First-principles data

Formula & Space group & Case & Functional & Remark & Result \\
\hline
BN & F-43m & C on B's site next to interstitial H, charge 0, C3v symmetry, local vibrational mode: the 2nd highest of 2, a bend or wag of H across its bonds to C and N, 2-fold degenerate & HSE06 at r²SCAN's lattice & - & vibrational frequency in the harmonic approximation 1593 cm-1 \\
corundum (alumina) & - & La–O defect pair (La$_\text{Al}$–O$_\text{i}$), charge 0, C1 symmetry, local vibrational mode: the highest of 2, mainly a stretch of O-O & PBEsol at r²SCAN's lattice & its lab check passed, but had no case like this & vibrational frequency in the harmonic approximation 1047 cm-1 \\
α-cristobalite SiO2(101) with 4.9 single silanols per nm² & - & band of the bend of OH bonded to Si (mixed with the Si-O stretch of OH bonded to Si; one mode per cell) at the reacting site after the step O-HfBr3* + H2S → O-HfBr2(SH)* + HBr (earlier: HfBr4 binds at O-H and loses Br as HBr), 1.6 nm² cell & HSE06-D3(BJ) & such values missed their lab check in r2SCAN+rVV10; the product may have lower forms & vibrational frequency in the harmonic approximation 1022 cm-1 \\
amorphous HfO2 with 6.7 F per nm² & - & band of the symmetric Hf-F stretch of F bonded to two Hf (one mode per cell), 1.2 nm² cell & r²SCAN+rVV10 & such values missed their lab check in r2SCAN+rVV10; one small patch, and a learned potential made the glass & vibrational frequency in the harmonic approximation 503 cm-1 \\
In$_{0.5}$Ga$_{0.5}$P(001)-(2×2):H & - & band of the bend of PH bonded to Ga, In and P (the lower in wavenumber of 2 such; one mode per cell) at the reacting site before the step Zn(CH3)2(g) + H* → ZnCH3* + CH4(g) (at a surface P atom; with one H on each dimer), cell covering 1.3 square nanometres & rev-vdW-DF2 & - & vibrational frequency in the harmonic approximation 569 cm-1 \\
adsorbate-free Ag(111) & - & band of the antisymmetric Si-C stretch of CH3 bonded to Si (mixed with the rock of CH3 bonded to Si; one mode per cell) at the reacting site after the step SiMe3(NMe2) → SiMe3* + NMe2*, cell covering 1.2 square nanometres & rev-vdW-DF2 & such values missed their lab check in r2SCAN+rVV10; the product may have lower forms & vibrational frequency in the harmonic approximation 652 cm-1 \\
4H-silicon carbide & No. 186 & Mg replacing Si complexed with vanadium replacing Si, 4H polytype, charge 0, Cs symmetry, local vibrational mode: the highest of 3, mostly of atoms other than the defect's Mg, in a phonon gap & r²SCAN & its lab check passed, but had no case like this; a nearby empty level may soften the modes too much & vibrational frequency in the harmonic approximation 705 cm-1; harmonic wavenumber for a supercell of 96 lattice sites with single-k-point sampling 688 cm-1; harmonic frequency with ²⁶Mg replacing ²⁴Mg at the defect's Mg site 703 cm-1; harmonic frequency with ¹³C replacing one ¹²C atom 2.06 Å from the defect's Mg 691 cm-1 \\
aluminum arsenide & - & Be–O defect pair (Be$_\text{Al}$–O$_\text{As}$), charge 0, C3v symmetry, local vibrational mode: the 3rd highest of 7 & RPBE at r²SCAN's lattice & may lie within the host's longitudinal optical band & harmonic wavenumber for a supercell of 64 lattice sites with single-k-point sampling 409 cm-1 \\
2H-WSe2 & P63/mmc & vacancy of W next to interstitial H, 2H polytype, at the measured lattice, charge -2, Cs but nearly C2v symmetry, local vibrational mode: the 2nd highest of 3, an asymmetric W-H-W stretch & RPBE & - & vibrational frequency in the harmonic approximation 1182 cm-1 \\
monoclinic zirconia & No. 14 & Si–Si defect pair (Si$_\text{Zr}$–Si$_\text{Zr}$), charge 0, C1 symmetry, local vibrational mode: the 3rd highest of 3 & HSE06 at r²SCAN's lattice & its lab check passed, but had no case like this & harmonic wavenumber for a supercell of 72 lattice sites with single-k-point sampling 879 cm-1 \\
bare Mo(110) & - & band of the antisymmetric Mo-C stretch of C bonded to three Mo and O (mixed with the skeletal bend at C bonded to three Mo and O; one mode per cell) at the reacting site after the step W(CO)6 → W(CO)5* + CO*, 1.1 nm² cell & r²SCAN+rVV10 & such values missed their lab check in r2SCAN+rVV10; the product may have lower forms & vibrational frequency in the harmonic approximation 319 cm-1 \\
amorphous InGaZnO$_{4}$ surface carrying 6.9 × 10¹⁴ OH/cm² & - & band of the rock of CH3 bonded to Al (the lower in wavenumber of 2 such; 2 modes per cell) at the reacting site before the step O-H* + O-AlMe2* → (O)2AlMe* + CH4 (earlier: AlMe3 monomer binds at O-H and loses Me as CH4), cell covering 1.2 square nanometres & r²SCAN+rVV10 & such values missed their lab check in r2SCAN+rVV10; one small patch, and a learned potential made the glass; noisy force constants & intensity-weighted mean harmonic frequency 600 cm-1 \\
bare Ru(0001) & - & band of the symmetric Ru-C stretch of CH3 bonded to three Ru (one mode per cell) at the reacting site before the step Me* → CH2* + H* (earlier: Me is adsorbed alone), 1.0 nm² cell & rev-vdW-DF2 & such values missed their lab check in r2SCAN+rVV10 & vibrational frequency in the harmonic approximation 385 cm-1 \\
gallium nitride & - & P–N defect pair (P$_\text{N}$–N$_\text{i}$), charge +1, C1 symmetry, local vibrational mode: the 3rd highest of 6 found about its light atoms & r²SCAN & may lie within the host's longitudinal optical band & vibrational frequency in the harmonic approximation 760 cm-1 \\
gallium arsenide & - & Si–Zn defect pair (Si$_\text{Ga}$–Zn$_\text{Ga}$), charge 0, Cs symmetry, local vibrational mode: the 3rd highest of 3 & PBEsol at r²SCAN's lattice & - & harmonic wavenumber for a supercell of 64 lattice sites with single-k-point sampling 365 cm-1 \\
otherwise H-covered Si(110) & - & band of the antisymmetric deformation of GeH3 bonded to Si (4 modes per cell) at the reacting site after the step Ge2H6(g) → GeH3* + GeH3* (at two top atoms that face each other across a trough (bare Si and bare Si)), 1.3 nm² cell & rev-vdW-DF2 & the product may have lower forms & intensity-weighted mean harmonic frequency 844 cm-1 \\
2H-tungsten disulfide & No. 194 & Mo–H defect pair (Mo$_\text{W}$–H$_\text{i}$), 2H polytype, at the measured lattice, charge +1, Cs symmetry, local vibrational mode: the highest of 5 & r²SCAN & - & vibrational frequency in the harmonic approximation 1590 cm-1; harmonic frequency with the defect's H replaced by D 1127 cm-1 \\
adsorbate-free Ir(111) & - & band of the C-C stretch of CH3 bonded to C (mixed with the bend of CH bonded to two C and Ru; one mode per cell) at the reacting site after the step Ru(EtCp)2 → C14H17Ru* + H* (Ru(EtCp)2 dissociates at a C-H bond of an ethyl's CH3), cell covering 1.0 square nanometres & rev-vdW-DF2 & such values missed their lab check in r2SCAN+rVV10; the product may have lower forms & vibrational frequency in the harmonic approximation 960 cm-1 \\
zircon (ZrSiO$_{4}$) & - & P–H defect pair (P$_\text{Si}$–H$_\text{i}$), charge 0, Cs symmetry, local vibrational mode: the 2nd highest of 5, a bend or wag of H across its bond to P & r²SCAN & - & vibrational frequency in the harmonic approximation 1517 cm-1; harmonic vibrational frequency with ¹⁸O substituted for ¹⁶O at an O site 1.63 Å from the defect P atom 1514 cm-1 \\
bixbyite In2O3 & Ia-3 & Mo on In's site next to N on O's site, charge +2, C1 symmetry, local vibrational mode: the 2nd highest of 4 found about its light atoms, mostly of atoms other than the defect's N & RPBE at r²SCAN's lattice & its lab check passed, but had no case like this & vibrational frequency in the harmonic approximation 659 cm-1 \\
hexagonal lanthanum oxide & - & Al–Si defect pair (Al$_\text{La}$–Si$_\text{La}$), charge -1, C1 symmetry, local vibrational mode: the 3rd highest of 7, mainly a stretch of O-Si & PBEsol at r²SCAN's lattice & its lab check passed, but had no case like this; the structure may be metastable in r2SCAN & vibrational frequency in the harmonic approximation 647 cm-1 \\
adsorbate-free Rh(111) & - & band of the scissor of CH2 bonded to C and two Rh (mixed with the antisymmetric deformation of CH3 bonded to C; one mode per cell) at the reacting site before the step Et* + H* → C2H6 (earlier: C2H6 dissociates at a bond to H), cell covering 1.0 square nanometres & r²SCAN+rVV10 & such values missed their lab check in r2SCAN+rVV10 & vibrational frequency in the harmonic approximation 1454 cm-1; harmonic wavenumber with deuterium substituted for hydrogen 1063 cm-1 \\
(10-10) face of AlN whose topmost Al atoms each carry one OH and whose topmost N atoms each carry one H & - & gain peak (mostly the antisymmetric deformation of CH3 bonded to N) in the infrared difference spectrum (after less before, reacting groups only, field normal to the surface, 20 cm-1 line width) of the step O-H* + Hf(NMe2)4 → O-Hf(NMe2)3* + HNMe2, cell covering 0.9 square nanometres & r²SCAN+rVV10 & noisy force constants; the product may have lower forms & vibrational frequency in the harmonic approximation 1469 cm-1 \\
gallium phosphide & - & Si–H defect pair (Si$_\text{Ga}$–H$_\text{i}$), charge 0, C3v symmetry, local vibrational mode: the 3rd highest of 4, 2-fold degenerate & PBEsol at r²SCAN's lattice & - & harmonic wavenumber for a supercell of 64 lattice sites with single-k-point sampling 461 cm-1 \\
sinoite (disilicon dinitride oxide) & - & B–O defect pair (B$_\text{Si}$–O$_\text{N}$), charge 0, C1 symmetry, local vibrational mode: the highest of 2, mainly a stretch of O-B & HSE06 at r²SCAN's lattice & its lab check passed, but had no case like this; may lie within the host's longitudinal optical band & vibrational frequency in the harmonic approximation 1259 cm-1 \\
hafnium silicate & No. 141 & B–vacancy defect pair (B$_\text{Si}$–v$_\text{O}$), charge 0, Cs symmetry, local vibrational mode: the 2nd highest of 2 & r²SCAN & its lab check passed, but had no case like this; may lie within the host's longitudinal optical band & vibrational frequency in the harmonic approximation 1135 cm-1; mode wavenumber in the harmonic approximation (defect B as B-10 rather than B-11) 1166 cm-1 \\
amorphous Si3N4 with 4.3 NH2 and 4.3 NH per nm² & - & band of the C-H stretch of CH3 bonded to N (the 3rd highest in wavenumber of 3 such; one mode per cell) at the reacting site after the step N-H* + Hf(NMe2)4 → N-Hf(NMe2)3* + HNMe2, 1.2 nm² cell & r²SCAN+rVV10 & such values missed their lab check in r2SCAN+rVV10; one small patch, and a learned potential made the glass; the product may have lower forms & vibrational frequency in the harmonic approximation 2947 cm-1; Morse-corrected vibrational frequency 2817 cm-1; harmonic wavenumber with deuterium substituted for hydrogen 2129 cm-1 \\
β-Ga2O3 & C2/m & N on O's site next to Si on Ga's site, charge 0, at a 4-fold site of O and a 4-fold site of Ga, Cs symmetry, local vibrational mode: the 3rd highest of 4 & PBEsol at r²SCAN's lattice & its lab check passed, but had no case like this; may lie within the host's longitudinal optical band & vibrational frequency in the harmonic approximation 807 cm-1 \\
cubic yttrium oxide & No. 206 & Ca–Si defect pair (Ca$_\text{Y}$–Si$_\text{Y}$), charge +1, C1 symmetry, local vibrational mode: the 4th highest of 4, mainly a stretch of O-Si & r²SCAN & its lab check passed, but had no case like this & vibrational frequency in the harmonic approximation 740 cm-1; wavenumber ν̃ in the harmonic approximation (Si-30 replacing Si-28 on the defect's Si site) 736 cm-1; harmonic vibrational frequency with ¹⁸O substituted for ¹⁶O at an O site 1.69 Å from the defect Si atom 719 cm-1 \\
Si$_{0.5}$Ge$_{0.5}$(100) bearing OH at the Si end and H at the Ge end of each dimer, zigzagging along the dimer row & - & band of the rock of CH3 bonded to Si (mixed with the antisymmetric Si-C stretch of CH3 bonded to Si; the 2nd highest in wavenumber of 3 such; 2 modes per cell) at the reacting site after the step O-H* + SiMe3(NMe2) → O-SiMe3* + HNMe2, cell covering 1.2 square nanometres & rev-vdW-DF2 & one random arrangement of the alloy; the product may have lower forms & intensity-weighted mean harmonic frequency 750 cm-1 \\